Computed values

Compound	Space group	System	Method	Remark	Result
intermetallic Fe2Co	-	thin film exposing the (001) face, thickness ≈ 12 Å, indexed as {110} in the underlying cubic cell, Mn substituted for the outermost Fe	vdW-DF-C09	-	average DOS within approximately ±0.2 eV of the Fermi level 1.498 states/eV per atom; near-EF spin polarization 13.33 %; largest on-site spin moment 2.409 μ_B
intermetallic Au6AgSn8(0001)	R-3	t_film = 12.5 Å	N12	-	average DOS within approximately ±0.2 eV of the Fermi level 0.452 states/eV per atom
intermetallic VPd5Au2	I4/mmm	-	DFT-r2SCAN	-	average DOS within approximately ±0.2 eV of the Fermi level 0.649 states/eV per atom
magnesium indium nitride Mg2InN	P6_3/mmc	(11-20) slab, t_film = 8.0 Å	MS-B86bl	doubtful	average DOS within approximately ±0.2 eV of the Fermi level 0.269 states/eV per atom